Within DFT (PBEsol), AsMn$_2$ in P4/nmm (in the Mn$_2$Sb lattice) is found to have a density of states within about 0.2 eV of the Fermi level of 0.817 states/eV per atom, a spin polarisation near the Fermi level of -51.56 % and a largest spin moment on one atom of 3.487 μB. When unstrained AsMn2 (Cu2Sb (C38) type, P4/nmm) is measured, the ordered moment is 3.5 μB (for Mn, 298 K, B site, neutron diffraction).

Cu$_2$Zr in P2$_1$/m (in the ZrGe$_2$ lattice) was studied in DFT (r2SCAN), where its density of states within about 0.2 eV of the Fermi level equals 0.987 states/eV per atom.

LaPtP in P63/mmc was studied in DFT (PBEsol), where its density of states within about 0.2 eV of the Fermi level equals 0.400 states/eV per atom, its shear modulus (Hill average) equals 51.50 GPa, its Young's modulus (Hill average) equals 136.1 GPa, its elastic constant C11 equals 229.9 GPa, its elastic constant C12 equals 117.8 GPa and its elastic constant C13 equals 81.14 GPa.

CoSi in Pnma ((001) in-plane biaxial strain of -1.2%) was studied in optB88-vdW, where its density of states within about 0.2 eV of the Fermi level equals 0.567 states/eV per atom, its energy relative to the unstrained cell equals 3.183 meV/atom and its mean in-plane stress, positive in tension equals -3.960 GPa.

ScZrBi in P4/nmm was studied in vdW-DF2, where its density of states within about 0.2 eV of the Fermi level equals 1.031 states/eV per atom.

Within DFT (r2SCAN), Mo$_2$RhV$_3$ in P4/mmm (in the Ta$_3$Mo$_2$Rh lattice) is found to have a density of states within about 0.2 eV of the Fermi level of 0.856 states/eV per atom, a Drude plasma energy (mean over directions) of 3.205 eV, a Drude plasma energy (in the basal plane) of 3.426 eV, a Drude plasma energy (along c) of 2.708 eV, a resistivity times mean free path, ρλ (mean over directions) of 15.66 10⁻¹⁶ Ω m² and a resistivity times mean free path, ρλ (in the basal plane) of 13.58 10⁻¹⁶ Ω m².

Within DFT (PBEsol), Rh$_5$Ti in Cmmm (5 GPa) is found to have a density of states within about 0.2 eV of the Fermi level of 1.043 states/eV per atom.

CaIrSn in P4/nmm (1.5 GPa) was studied in hybrid DFT (HSE06), where its density of states within about 0.2 eV of the Fermi level equals 0.372 states/eV per atom.